Calculated properties

Crystal, Symmetry, Case, Method, ε(0)
ordered ZnGe₀.₅Si₀.₅N₂, I-4, -, r²SCAN, 9.6
Cd2Sc3InO8, R-3m, -2.4% biaxial strain in the (0001) plane, r2SCAN+D3(BJ), 12.8
Sc₄InAl₂N₇, R3m, -, PBEsol, 37.0
ordered KLiSe₀.₅Te₀.₅, P4mm, -, PBEsol, 8.6
Tl₃NbO₄, Imm2, at 2 GPa, PBEsol, 17.7
AlGaP2O8, C2, -, PBEsol, 4.4
CsY₂TlSe₄, P-6m2, uniaxial strain ε = -0.5% along [0001], r²SCAN, 14.3
Cs₂TeCl₄I₂, I4/mmm, -, r²SCAN, 8.5
CaO2, Pa-3, -, r²SCAN, 9.5
BiPO₄ (bismuth(III) phosphate), Cmcm, at 2 GPa, r²SCAN, 69.2
TiPdGe, F-43m, -, PBEsol, 26.3
Mg₂Zn₄Se₃S₂Te, P1, -, PBEsol, 9.3
SrAl₂O₄ (strontium monoaluminate), Fd-3m, -, PBEsol, 11.0
Sr2In2Al2Te5Se3, P1, -, r²SCAN, 11.0
PbSi₇C₈, F-43m, -, PBEsol, 11.7
FrRbTiCl₆, F-43m, -, r2SCAN+D3(BJ)-ATM, 6.6